First-principles data

Q: What does r2SCAN give for HfZrRh₂Sb₂ (R3m) (temp. 300 K)?
A: The a-axis phonon thermal conductivity κph is 14 W/(m K), the κL,b is 14 W/(m K) and the c-axis lattice thermal conductivity is 13 W/(m K).

Q: What does r²SCAN with spin–orbit coupling give for electrons in the conduction band of Zr₂RuPdSb₂ (I4̄2d) (remark: The undoped crystal's own electrons and holes change the coefficient by 10 μV/K or more up to 10¹⁸ per cm³ at 900 K, and the second set's often at heavier doping and lower temperature too. Those values hang on the gap, and on giving electrons and holes the same relaxation time. HSE06 gives these bands a gap of 1.14 eV)?
A: The thermoelectric power at 600 K and a carrier density of 1e+18 cm⁻³ is -623 μV K⁻¹, the thermoelectric power at 600 K and a carrier density of 1e+19 cm⁻³ is -426 μV K⁻¹, the thermoelectric power at 600 K and a carrier density of 1e+20 cm⁻³ is -234 μV K⁻¹ and the thermoelectric power at 600 K and a carrier density of 1e+21 cm⁻³ is -83 μV K⁻¹.